formula; symmetry; functional; result
ScCdRbCl6; P-31c, #163; r2SCAN+rVV10; "electron density-of-states effective mass 5.0 m0; effective DOS N_c (T = 300 K) 2.8e+20 cm^-3; ΔE to next CB 0.00 eV; m_h* 11 m0; valence band DOS mass 16 m0; effective density of states in the valence band at room temperature 1.6e+21 cm^-3"
Cu5Mn2O18P4; C2, #5; r2SCAN+U; "electron density-of-states effective mass 8.2 m0; effective DOS N_c (T = 300 K) 5.8e+20 cm^-3; energy separation to the next conduction band of the same spin 0.72 eV; m_h* 2.0 m0; valence band DOS mass 6.8 m0; effective density of states in the valence band at room temperature 4.5e+20 cm^-3"
Cu3Mn2F12·12H2O; P-1; r2SCAN+U; "electron density-of-states effective mass 11 m0; effective DOS N_c (T = 300 K) 9.7e+20 cm^-3; energy separation to the next conduction band of the same spin 0.10 eV; exchange splitting between the conduction band minima of the two spin channels 2.17 eV; m_h* 5.2 m0; valence band DOS mass 4.8 m0"
Al2Si2O7; C2/m; r²SCAN; "electron density-of-states effective mass 0.43 m0; effective DOS N_c (T = 300 K) 7e+18 cm^-3; ΔE to next CB 3.70 eV; m_h* 4.3 m0; valence band DOS mass 9.1 m0; effective density of states in the valence band at room temperature 6.8e+20 cm^-3"
Cu2AgLiCl4; I-42m, #121; r²SCAN; "electron density-of-states effective mass 0.37 m0; effective DOS N_c (T = 300 K) 5.7e+18 cm^-3; ΔE to next CB 2.49 eV; m_h* 3.3 m0; valence band DOS mass 7.1 m0; effective density of states in the valence band at room temperature 4.7e+20 cm^-3"
SnZnK2F6; R-3, #148; r²SCAN; "electron density-of-states effective mass 0.95 m0; effective DOS N_c (T = 300 K) 2.3e+19 cm^-3; ΔE to next CB 1.76 eV; m_h* 1.3 m0; valence band DOS mass 4.0 m0; effective density of states in the valence band at room temperature 2e+20 cm^-3"
C24H16Cl4Cu2FeN8; P-1; r2SCAN+rVV10; "electron density-of-states effective mass 5.0 m0; effective DOS N_c (T = 300 K) 2.8e+20 cm^-3; ΔE to next CB 0.03 eV; valence band DOS mass 20 m0; effective density of states in the valence band at room temperature 2.2e+21 cm^-3; energy separation ΔE to the next valence band 0.25 eV"
CuRhO2; P63/mmc; r²SCAN; "electron density-of-states effective mass 2.1 m0; effective DOS N_c (T = 300 K) 7.5e+19 cm^-3; ΔE to next CB 0.83 eV; m_h* 2.4 m0; valence band DOS mass 6.1 m0; effective density of states in the valence band at room temperature 3.8e+20 cm^-3"
CaU2Si2O10(OH)2·5H2O; P21; r²SCAN; "electron density-of-states effective mass 15 m0; effective DOS N_c (T = 300 K) 1.4e+21 cm^-3; ΔE to next CB 0.00 eV; m_h* 1.1 m0; valence band DOS mass 1.8 m0; effective density of states in the valence band at room temperature 6.3e+19 cm^-3"
PbLiCsCl6; P312, #149; r2SCAN+rVV10; "electron density-of-states effective mass 1.6 m0; effective DOS N_c (T = 300 K) 5.2e+19 cm^-3; ΔE to next CB 4.53 eV; m_h* 8.5 m0; valence band DOS mass 24 m0; effective density of states in the valence band at room temperature 2.9e+21 cm^-3"
AcFeN3; C2/m; r²SCAN; "electron density-of-states effective mass 5.4 m0; effective DOS N_c (T = 300 K) 3.1e+20 cm^-3; energy separation to the next conduction band of the same spin 0.02 eV; m_h* 1.6 m0; valence band DOS mass 4.3 m0; effective density of states in the valence band at room temperature 2.3e+20 cm^-3"
NbSrLi2F8; I-4, #82; r²SCAN; "electron density-of-states effective mass 7.2 m0; effective DOS N_c (T = 300 K) 4.8e+20 cm^-3; energy separation to the next conduction band of the same spin 0.80 eV; exchange splitting between the conduction band minima of the two spin channels 0.59 eV; valence band DOS mass 25 m0; effective density of states in the valence band at room temperature 3.1e+21 cm^-3"